{"formula": "Hf₂ZrPt intermetallic", "sg": "P4/mmm, No. 123", "xc": "DFT-PBEsol", "elastic Debye temperature [K]": 259.7}